First-principles data

According to B3LYP-D4/C-PCM with no outer waters, aqueous [Hf(CHO2)(OH)3(H2O)2] (distorted octahedral, singlet, ligand bound by 1 carboxyl O; ligand, in any protonation state: formate) has a bond length from Hf to the ligand's carboxyl O of 2.182 Å, a shortest bond length from Hf to hydroxide of 2.000 Å, a longest bond length from Hf to hydroxide of 2.006 Å, a shortest bond length from Hf to water of 2.302 Å and a longest bond length from Hf to water of 2.340 Å.